DFT results

When TaAgInSn (space group Pmmm, no. 47) is calculated with WC, the density of states within about 0.2 eV of the Fermi level is 0.658 states/eV per atom and the mean Fermi velocity is 4.336 10⁵ m/s.